DFT results

formula & space group & theory & SOC-induced valence-band spin splitting [meV] & spin-splitting parameter α of the valence band [eV Å] & conduction band spin-splitting energy [meV] & conduction-band spin-splitting constant α [eV Å] \\
\hline
Bi2ScO4F & P4/mmm & r2SCAN with spin–orbit coupling & 0.00 & 0.00 & 0.00 & 0.00 \\
α-thorium pyrophosphate & - & r2SCAN with spin–orbit coupling & 0.00 & 0.00 & 0.00 & 0.00 \\